W_5 supported on non-terminated Si(100) with a p(2×2) buckled-dimer structure, most stable structure located, not reacted with the substrate by r2SCAN+rVV10 (remark: this method missed its lab check; an atom lies within the surface; a larger cell may hold a lower, longer shape; rests on an intact structure that is metastable against reacting with the surface; the flat form isn't level) → energy per atom relative to the bulk metal 2.02 eV, binding energy per atom against free atoms (positive if bound) 6.34 eV, energy to split into adsorbed clusters of 3 and 2 atoms 1.29 eV
Mo_2 on α-cristobalite SiO2(101) with 4.9 F/nm², most stable structure located, not reacted with the substrate by r2SCAN+rVV10 (remark: this method missed its lab check) → energy per atom relative to the bulk metal 4.50 eV, binding energy per atom against free atoms (positive if bound) 1.48 eV
a 2-atom Pt cluster on TiN(111), with a full layer of O in the places of the next N, lowest form found, unreacted with the surface by RPBE (remark: the same calculation in r2SCAN+rVV10 missed its lab check; rests on an intact structure that is metastable against reacting with the surface; the heaped form may be barely stable, or a saddle; an idealized termination) → energy per atom relative to the bulk metal 2.96 eV, binding energy per atom against free atoms (positive if bound) 1.87 eV
a 6-atom Pt cluster on a free monolayer of MoS2, with one top S in 16 missing, lowest form found, unreacted with the surface by PBEsol (remark: the same calculation in r2SCAN+rVV10 missed its lab check) → energy per atom relative to the bulk metal 1.39 eV